{"formula": "ZrCo2Sb", "sg": "No. 194", "xc": "r2SCAN", "bulk modulus [GPa]": 176}
{"formula": "NbCrSe5", "sg": "No. 11", "xc": "rev-vdW-DF2", "formation energy [eV/atom]": -0.6}
{"formula": "SrMg2Zn2", "sg": "No. 139", "xc": "r2SCAN", "formation energy [eV/atom]": -0.2}
{"formula": "Co2Al3", "sg": "No. 164", "case": "keeping the Co2Ga3 lattice", "xc": "LDA", "density of states within about 0.2 eV of the Fermi level [states/eV per atom]": 0.755}